First-principles data

At the revTPSS level, CsRbLiSb (P21/m) shows an onset of strong absorption (10 per μm) of 1.855 eV, a reflectance at 589 nm of 36.15 %, a refractive index at 589 nm of 3.674, an extinction coefficient at 589 nm of 1.081, a refractive index at 193 nm of 1.024 and an extinction coefficient at 193 nm of 0.791. According to rSCAN, Pb2SeTe (I41/amd) has an onset of strong absorption (10 per μm) of 1.577 eV, a reflectance at 589 nm of 60.17 %, a refractive index at 589 nm of 6.698, an extinction coefficient at 589 nm of 2.829, a refractive index at 193 nm of 1.087 and an extinction coefficient at 193 nm of 1.176. According to PBEsol, M'-YTaO4 (P2/c) has an onset of strong absorption (10 per μm) of 4.625 eV, a reflectance at 589 nm of 15.82 %, a refractive index at 589 nm of 2.321, an extinction coefficient at 589 nm of 0.000, a refractive index at 193 nm of 2.499 and an extinction coefficient at 193 nm of 1.067. At the HSE06 level, Cd2Zn3HgS3Se3 (Cm) shows an onset of strong absorption (10 per μm) of 3.134 eV, a refractive index at 193 nm of 2.803 and an extinction coefficient at 193 nm of 1.612. At the DD-RSH-CAM level, Cs2MgZnAg2S4 (C222) shows an onset of strong absorption (10 per μm) of 4.864 eV, a reflectance at 589 nm of 12.45 %, a refractive index at 589 nm of 2.091, an extinction coefficient at 589 nm of 0.000, a refractive index at 193 nm of 2.650 and an extinction coefficient at 193 nm of 1.074. According to r²SCAN, SrPbTi6O14 (Pm) has an onset of strong absorption (10 per μm) of 3.567 eV, a reflectance at 589 nm of 18.50 %, a refractive index at 589 nm of 2.509, an extinction coefficient at 589 nm of 0.000, a refractive index at 193 nm of 2.204 and an extinction coefficient at 193 nm of 1.113. According to HSE06, Cu2HgSiSe2Te2 (Aem2) has an onset of strong absorption (10 per μm) of 2.073 eV, a reflectance at 589 nm of 35.79 %, a refractive index at 589 nm of 3.904, an extinction coefficient at 589 nm of 0.521, a refractive index at 193 nm of 2.099 and an extinction coefficient at 193 nm of 1.865. According to HSE06, NaHS (Pmc21) has an onset of strong absorption (10 per μm) of 5.643 eV, a reflectance at 589 nm of 6.546 %, a refractive index at 589 nm of 1.688, an extinction coefficient at 589 nm of 0.000, a refractive index at 193 nm of 2.306 and an extinction coefficient at 193 nm of 0.311. According to LC-ωPBE, Mg8N4HF3 (R-3m) has an onset of strong absorption (10 per μm) of 8.824 eV, a reflectance at 589 nm of 5.420 %, a refractive index at 589 nm of 1.607, an extinction coefficient at 589 nm of 0.000, a refractive index at 193 nm of 1.723 and an extinction coefficient at 193 nm of 0.000. At the PBE0-1/3 level, TiSe2O6 (P21/c) shows an onset of strong absorption (10 per μm) of 5.720 eV, a reflectance at 589 nm of 10.23 %, a refractive index at 589 nm of 1.940, an extinction coefficient at 589 nm of 0.000, a refractive index at 193 nm of 2.594 and an extinction coefficient at 193 nm of 0.821. According to PBEsol, Bi4SiGeO10 (Cm) has an onset of strong absorption (10 per μm) of 3.968 eV, a reflectance at 589 nm of 17.97 %, a refractive index at 589 nm of 2.471, an extinction coefficient at 589 nm of 0.000, a refractive index at 193 nm of 2.479 and an extinction coefficient at 193 nm of 1.482. According to OFR2, AgAlSnSe4 (Imma) has an onset of strong absorption (10 per μm) of 1.933 eV, a reflectance at 589 nm of 28.82 %, a refractive index at 589 nm of 3.230, an extinction coefficient at 589 nm of 0.507, a refractive index at 193 nm of 1.655 and an extinction coefficient at 193 nm of 2.096.